First-principles data

1. an adlayer of CN on Al-terminated NiAl(100), 1.0 nm² cell: rev-vdW-DF2 Φ(θ = 6.0 nm⁻²) 5.15 eV, average net Bader charge on each adsorbate at 6.0 nm^-2 -1.07 e, Φ(θ = 7.0 nm⁻²) 6.50 eV, average net Bader charge on each adsorbate at 7.0 nm^-2 -0.97 e, Φ(θ = 8.0 nm⁻²) 7.06 eV, average net Bader charge on each adsorbate at 8.0 nm^-2 -0.92 e
2. bare GaAs(110), band of the antisymmetric deformation of CH3 bonded to N (3 modes per cell) at the reacting site after the step SiMe3(NMe2) → SiMe3* + NMe2*, lateral cell size 1.4 nm²: rev-vdW-DF2 (remark: the product may have lower forms) intensity-weighted average harmonic wavenumber 1445 cm^-1
3. F adatoms on Al/Cu-terminated η2-CuAl(001), axes b < c < a, simulation cell of 1.23 nm² in the surface plane: rev-vdW-DF2 (remark: not checked against measurements) ΔE_f per adsorbate at 0.8 nm^-2 vs. F₂(g), mean -4.63 eV, ΔE_f per adsorbate at 2.4 nm^-2 vs. F₂(g), mean -4.56 eV, ΔE_f per adsorbate at 4.1 nm^-2 vs. F₂(g), mean -4.48 eV
4. single Sr atom on freestanding monolayer 1H-MoSe₂ with one Mo and three adjacent Se atoms removed from the upper face: RPBE on r²SCAN+rVV10 geometries (remark: not checked against measurements; leaving the opening costs more) crossing barrier from the upper face to the lower face, with the landed adatom as initial state 1.26 eV, penetration barrier from below, relative to the landing site 1.13 eV, activation energy for penetration of the sheet from its lowest-energy site 1.48 eV
5. GaSb [F-43m], C on Sb's site at the Sb core of the 30° Shockley partial, Burgers vector 1/6⟨112⟩, line along ⟨110⟩, glide plane (111), core structure: glide set, with its core atoms paired along the line, one defect per 17.3 Å of line: DFT-r2SCAN d_NN(C), bulk, q = -1 2.07 Å, Löwdin partial charge of C in the bulk for the -1 charge state -0.71 e
6. hydroxylated cubic bixbyite In₂O₃(111) (3.4 bridging OH/nm²), C atom (in C2H3O2; bonded to 2 O and C) of the adsorbed product of the step OH* + AcOH → OAc* + H2O, adsorbed at an areal density of 0.56/nm²: HSE06 ΔSCF on r²SCAN+rVV10 geometries (remark: the product may have lower forms; less sure, as electrons probably drifted into a level that the hole pulls down) C 1s binding energy (referenced to the vacuum level of the adsorbate-free surface, calibrated to one measured line) 293.28 eV
7. amorphous In-Zn-O with In:Zn = 1:3, O atom (bonded to 1 In and 3 Zn; to 1 In and 2 Zn without the defect; 2.77 Å from the defect) at an O vacancy holding one H (charge +1; as H on metal; the missing O was bonded to 1 In and 3 Zn; nearest metals Zn at 1.8 Å, Zn at 2.0 Å, In at 2.4 Å, Zn at 2.5 Å and Zn at 3.0 Å): DFT-r2SCAN (remark: not checked against measurements; a learned potential made the glass; without the cell's charged background, about 0.2 eV higher per unit of positive charge; with the core hole its sign may differ) ΔE_B(O 1s, initial state) with respect to the pristine-film O average -0.33 eV, initial-state chemical shift of the O 1s XPS binding energy from the same atom's defect-free value 0.28 eV
8. amorphous Na2Si2O5, one H2 molecule, at one cell's lowest site, centred 2.38 Å from the nearest atom of the undisturbed glass, closest contact H to O 2.15 Å: rev-vdW-DF2 on r²SCAN+rVV10 geometries (remark: not checked against measurements; a learned potential made the glass) binding energy of the dissolved species in the host (free gas as zero, negative if bound) -0.08 eV